With RPBE ΔSCF on r²SCAN+rVV10 geometries, we obtain for a Cl atom (in ClMoO2; bonded to Mo) of the adsorbed product of the step MoO2Cl2 → MoO2Cl* + Cl* on bare Co(0001) (coverage 1.19 per nm²) (remark: its lab check passed, but had no case like this; the product may have lower forms) an E$_{B}$(Cl 2p3/2) (E$_{F}$ = 0, calibrated to one experimental line) of 198.52 eV.